| Formula | Space group | System | Functional | Remark | Result | measured |
|---|---|---|---|---|---|---|
| gamma-gallium selenide | - | uniaxially strained by +0.5% along [11-20] | HLE17 | - | hole mass (harmonic mean over directions) 0.465 m_e | GaSe (phase not stated): hole mass = 0.5 m_e (density-of-states, approximate value, p-type, Hall constant) |
| Hf2TiS5Se | Cm | - | r²SCAN+D3(BJ) | - | hole mass (harmonic mean over directions) 0.404 m_e | - |
| Zn3CdGa2N2O4 | P1 | -1.5% uniaxial strain along [100] | PBEsol | - | hole mass (harmonic mean over directions) 0.411 m_e; energy relative to the unstrained cell 1.751 meV/atom; uniaxial stress, positive in tension -2.879 GPa | - |
| CaB2O4 | I4/m | - | r2SCAN | - | hole mass (harmonic mean over directions) 1.808 m_e | - |
| CIN | Pmmn | - | rVV10 | - | hole mass (harmonic mean over directions) 1.031 m_e; shear modulus (Hill average) 6.68 GPa; Young's modulus (Hill average) 17.26 GPa; Poisson's ratio (Hill average) 0.292 | - |
| molybdenum diselenide (MoSe2) | P-6m2 | - | r²SCAN+rVV10 | - | hole mass (harmonic mean over directions) 1.042 m_e | MoSe2 (phase not stated): hole mass = 0.75 m_e (monolayer, spin-resolved, heavier of two spin-split valence bands) |
| Pb5CdS2Se4 | P1 | in the CdHg5S2Se4 lattice | PBEsol | doubtful | hole mass (harmonic mean over directions) 0.528 m_e | - |
| ordered Sc0.5Al1.5BN3 | P3m1 | P = 10 GPa | GLLB-SC | - | hole mass (harmonic mean over directions) 1.261 m_e | - |
| TaScN2O | P4mm | - | HSE06 | doubtful | hole mass (harmonic mean over directions) 0.585 m_e | - |
| Al7N2P2As3 | Cm | in the Ga7N2P2As3 lattice | PBEsol | - | hole mass (harmonic mean over directions) 0.403 m_e | - |
| Zr3GeO8 | I-42m | - | PBEsol | - | hole mass (harmonic mean over directions) 1.886 m_e | - |
| GaBa2O3Br | P4/nmm | P = 9 GPa | r2SCAN | - | hole mass (harmonic mean over directions) 2.115 m_e | - |
| Ba2HFBr2 | P-4m2 | - | MS2 | - | hole mass (harmonic mean over directions) 1.929 m_e | - |
| BeCd4Se5 | I-4 | - | r2SCAN | - | hole mass (harmonic mean over directions) 0.291 m_e | - |
| ScCsS2 | R-3m | - | r2SCAN | - | hole mass (harmonic mean over directions) 0.540 m_e | - |
| C12H10Cl2HgN2O4 | P-1 | at 2 GPa | r²SCAN+D3(BJ) | doubtful | hole mass (harmonic mean over directions) 1.825 m_e | - |
| ordered Cd0.5Hg0.5S | P21/m | - | GLLB-SC | - | hole mass (harmonic mean over directions) 0.362 m_e | - |
| YMg2SbO6 | R3 | +3.6% shear deformation between [0001] and [1-100] | HSEsol | doubtful | hole mass (harmonic mean over directions) 3.365 m_e | - |
| C4H8N12Se6 | P21/c | - | HSEsol+SOC | doubtful: the gap is so narrow that the bands may be inverted | hole mass (harmonic mean over directions) 0.837 m_e | - |
| Se2S | P1 | (001) plane strained biaxially by -1.2% | HSE06+D3 | doubtful | hole mass (harmonic mean over directions) 1.300 m_e | - |
| IrZrLiSi | F-43m | - | WC | - | hole mass (harmonic mean over directions) 0.666 m_e; shear modulus (Hill average) 76.48 GPa; Young's modulus (Hill average) 199.2 GPa; elastic constant C11 237.7 GPa; elastic constant C12 133.6 GPa | - |
| Al3GaIn3N7 | R3m | - | r2SCAN | - | hole mass (harmonic mean over directions) 0.562 m_e | - |
| C14H16Cl2N2O6 | P-1 | (100) plane strained biaxially by -2.4% | rVV10 | doubtful | hole mass (harmonic mean over directions) 4.173 m_e | - |
| C8H12P4 | P-1 | - | SCAN+rVV10 | doubtful | hole mass (harmonic mean over directions) 1.357 m_e | - |